First-principles data

Formula, Space group, Case, Method, Remark, Result, experimental value
tetragonal La2 O1 Y2, P4/mmm, "V(O)^{×}, 30-atom cell", DFT-PBEsol, -, average DOS within approximately ±0.4 eV of the Fermi level 1.063 states/eV per atom, -
monoclinic Au2 In2 Sn1, P2_1/m, -, DFT-PBEsol, -, formation energy from the elements -0.20 eV/atom, -
Ca2Ti2SnO8, C2/m, "(100) surface, 10.4 Å film", DFT-HSE06, -, E_surf 1.01 J/m2, -
Pt3Ag2, R-3m, "(10-11) surface, 9.6 Å film", r2SCAN+SOC, -, average DOS within approximately ±0.2 eV of the Fermi level 0.865 states/eV per atom, -
monoclinic NaMnO4 (sodium permanganate), P2_1/c, "Fe(Mn), 1 in 4", DD-RSH-CAM, -, computed max. energy gap near EF 4.759 eV; computed highest occupied to lowest unoccupied eigenvalue gap 4.759 eV; net μ_spin per cell 1 Bohr magnetons; maximum spin magnetic moment on a single atom 3.251 Bohr magnetons, -
tetragonal Al1 In1 Mg1, I4mm, -, N12-SX, -, average DOS within approximately ±0.4 eV of the Fermi level 0.377 states/eV per atom, -
monoclinic ordered CuHg2AlTe0.5Se3.5, Pm, -, r2SCAN-L, doubtful: it includes the strain energy of another functional's geometry, enthalpy of mixing ΔH_mix from the Pmn21 end members CuHg2AlTe4 and CuHg2AlSe4 7.322 meV per atom, -
rhombohedral Co1 Pd2 Pt1 Se6, R-3, -, PET-OMat-S (machine-learned potential), -, elastic Debye temperature θD 211.0 K, -
Ag5Cu4, Fmm2, "(010) surface, 11.8 Å film", DFT-r2SCAN, -, mean nearest-neighbour (NN) spacing 2.583 angstrom; height difference between the highest and lowest nuclei in the film 9.954 angstrom; minimum nearest-neighbour distance 2.440 angstrom, -
monoclinic ordered Zr0.5Ti0.5SSe, P2/m, -, rev-vdW-DF2, -, mean atomic volume 22.2 Å^3/atom, -
As2S2Se, P21/c, "sheet, 1 layer", r2SCAN+D3(BJ), -, ionization potential 5.87 eV, -
orthorhombic ordered Sc0.4In0.2Al0.4N, Imm2, "In(Sc)^{×} (site 2 of 2), 50-atom cell", DFT-HSE06, -, average outward breathing displacement of the defect's nearest neighbours 0.044 angstrom; maximum host-atom displacement 0.060 angstrom, -
cubic Au3 Cu1, Pm-3m, "Cd(Au), 1 in 24", DFT-PBEsol, -, ΔE_sub -0.25 eV, -
monoclinic Cu2 S1 Se3 Si1 Zn1, Cm, "(010) surface plane, 3.8 Å film", HSEsol, -, computed band-gap energy 2.91 eV, -
ZrTaRu, -, "(110) film, about 11 Å thick", DFT-HSE06, -, work function φ 4.09 eV, -
TiFeNiAl, F-43m, -, DFT (LDA), -, average DOS within approximately ±0.4 eV of the Fermi level 0.773 states/eV per atom; maximum spin magnetic moment on a single atom 0.000 Bohr magnetons, -
AgCuGa, P-6m2, -, DFT-r2SCAN, -, unit cell dimension a 4.285 angstrom; c 2.798 angstrom, -
MgPtPd4, Cmmm, -, SOGGA, -, average DOS within approximately ±0.2 eV of the Fermi level 1.044 states/eV per atom, -
HfTa5N6, P-3m1, "neutral Hf vacancy, 48-atom cell, from the pure elements", PET-OMAD-S (machine-learned potential), -, energy of formation 1.93 eV, -
cubic Laves phase LaRh2, -, -, rev-vdW-DF2, -, average DOS within approximately ±0.4 eV of the Fermi level 0.742 states/eV per atom, -
tetragonal C2 Ca1 Co1 Fe1, I-4m2, "Cd(Ca), 1 in 5", DFT-r2SCAN, -, "unit cell dimension a 3.404 angstrom; c 9.835 angstrom; doped-site bond distance d_avg, averaged over the 22 nearest neighbours 3.051 angstrom; lattice volume change on a per-atom basis -0.910 %", -
tetragonal Rh1 Ta1, P4/mmm, "(101) surface plane, 9.1 Å film", MVS, "doubtful: the cells may differ in a second way, such as a distortion that only some of them made, so their differences needn't come from the stated change", work function φ 4.65 eV, -
tetragonal Ba1 In2 Te4, P4/nbm, "(100) surface plane, 12.7 Å film", DFT-PBEsol, -, computed band-gap energy 1.12 eV, -
HgZn2S2Se, P3m1, "(11-20) surface, 4.0 Å film", SCAN+rVV10, doubtful: it includes the strain energy of another functional's geometry, E_surf 0.37 J/m2, -
monoclinic Cr4 Fe1, C2/m, "(100) surface plane, 11.5 Å film", DFT-PBEsol, -, work function φ 4.38 eV, -
rhombohedral BTO, -, "Lu(Ba), 1 in 9", DFT-PBEsol, -, computed max. energy gap near EF 2.173 eV; computed highest occupied to lowest unoccupied eigenvalue gap 0.000 eV, BaTiO3 (P4mm): band gap = 3.3 eV (n-type)
Mg3Au, P63cm, "In substituting for Au, 1 in 6", DFT-PBEsol, -, average DOS within approximately ±0.4 eV of the Fermi level 0.286 states/eV per atom, -
orthorhombic C1 Ta2 Zr1, Cmmm, "(100) surface plane, 7.2 Å film", DFT (LDA), doubtful: it includes the strain energy of another functional's geometry, E_surf 2.63 J/m2, -
CoCu5Sn6, R-3, "(11-20) surface, 10.6 Å film", DFT-r2SCAN, -, work function φ 4.47 eV, -
orthorhombic As2 Ba1 Mg1 Sr1, Cmc2_1, "(010) surface plane, 17.3 Å film", GW (G0W0@r2SCAN), -, "computed direct gap Eg,dir 1.791 eV", -
rhombohedral Ac1 Bi1 Cd2 O6, R3, "Ga(Cd) (site 2 of 2), 1 in 6", DFT-PBEsol, "doubtful: the moment doesn't fit the electron count, so bands are partly filled on this k-mesh", net μ_spin per cell 0.875 Bohr magnetons; maximum spin magnetic moment on a single atom 0.163 Bohr magnetons, -
rhombohedral Ag2 Li2 P2 Sr1, R-3m, "(10-11) surface plane, 11.0 Å film", DFT-PBEsol, -, E_surf 1.21 J/m2, -